compound & symmetry & case & theory & frequency at which the normalised accumulated lattice thermal conductivity for 100 nm crystallites reaches 50% [cm-1] & frequency at which the normalised accumulated lattice thermal conductivity for 100 nm crystallites reaches 90% [cm-1] \\
\hline
MoCr$_{2}$Si$_{6}$ & C222 & at 300 K & DFT (r2SCAN) & 165 & 307 \\